Calculated properties

When interstitial Ag in beta-Si3N4 (P63/m) (in its lowest form at each charge) is calculated with DD-r2SCAN (remark: not checked against measurements), the relaxation volume of the defect with charge +1, electron chemical potential at the VBM is 4.0 Å3, the ΔV_rel (q = +1, EF = EC) is 6.3 Å3, the dΔE_f/dε for (001) in-plane biaxial strain (positive in tension), q = +1, εF = 0 at the VBM is -181 meV/% and the first derivative of the defect formation energy with respect to tensile strain, [100] uniaxial stress, q = +1, Fermi level pinned at the top of the valence band is -52 meV/%.
We ran transition-state theory on HSE06-D3(BJ)//r2SCAN+rVV10 on the etch step *Al + *NH2 + HF(g) + HF(g) → *Al-F + HF(g) + NH3(g) (HF turning NH2 into NH3, with a second HF as the proton's relay) on AlN(10-10), with one NH2 on each top Al and one H on each top N (0.93 nm² cell) (remark: not checked against measurements; a higher saddle may lie on the way; the saddle covers only a later part of the step) and found that its log₁₀ k at 25 °C (barrier crossing from the start of the path, k in s⁻¹) is 2.4, its log₁₀ k at 250 °C (barrier crossing from the start of the path, k in s⁻¹) is 6.7 and its log₁₀ k at 600 °C (barrier crossing from the start of the path, k in s⁻¹) is 9.0.